Q: What does DFT (r2SCAN) give for a neutral hydrogen interstitial defect in NbSi (#198) (calculated in a cell of 32 atoms)?
A: The density of states within about 0.4 eV of the Fermi level is 0.406 states/eV per atom.

Task: estimate the hybrid DFT (HSE06) result for LaCoPdSb2 (#67).
Answer: density of states within about 0.4 eV of the Fermi level 0.322 states/eV per atom

Task: estimate the DFT-PBEsol result for copper incorporated on the palladium sublattice in Sr2PdNiAs4 (#6) (1/4 substitution).
Answer: density of states within about 0.4 eV of the Fermi level 0.407 states/eV per atom

Task: estimate the DFT-PBEsol result for a neutral C interstitial in MnPd3 (P63/mmc) (24-atom cell).
Answer: density of states within about 0.4 eV of the Fermi level 0.895 states/eV per atom, spin polarisation near the Fermi level 12.59 %, net spin moment of the cell 25.69 μB and largest spin moment on one atom 3.904 μB

Task: estimate the r2SCAN+D3(BJ) result for Hf2TaS2Se4 (#156).
Answer: density of states within about 0.4 eV of the Fermi level 0.264 states/eV per atom

Q: What does rev-vdW-DF2 give for zinc incorporated on the aluminum sublattice (14-fold site) in LaCu4Al8 (#12) (1/16 substitution)?
A: The density of states within about 0.4 eV of the Fermi level is 0.265 states/eV per atom.

Task: estimate the hybrid DFT (HSE06) result for a neutral vacant palladium site (next to 4 Cu and 8 Pd) in Pd6CuBi (#123) (calculated in a cell of 32 atoms).
Answer: density of states within about 0.4 eV of the Fermi level 0.572 states/eV per atom

Q: What does hybrid DFT (HSE06) give for iron incorporated on the rhodium sublattice in MgZnRhO4 (#74) (1/4 substitution)?
A: The density of states within about 0.4 eV of the Fermi level is 0.002 states/eV per atom, the net spin moment of the cell is 5 μB and the largest spin moment on one atom is 1.902 μB.

Q: What does DFT (r2SCAN) give for AlB2-type titanium diboride (#191)?
A: The density of states within about 0.4 eV of the Fermi level is 0.131 states/eV per atom.

Q: What does DFT (r2SCAN) give for a neutral Si vacancy (site 5 of 5) in Si4C (Imm2) (30-atom cell)?
A: The density of states within about 0.4 eV of the Fermi level is 0.136 states/eV per atom.

Q: What does DFT (r2SCAN) give for a neutral vacant magnesium site (next to 8 Mg, 5 Pt and 2 Zr) in Mg3ZrPt2 (#26) (calculated in a cell of 24 atoms)?
A: The density of states within about 0.4 eV of the Fermi level is 0.503 states/eV per atom.

Q: What does DFT (r2SCAN) give for cubic palladium diselenide?
A: The density of states within about 0.4 eV of the Fermi level is 0.540 states/eV per atom.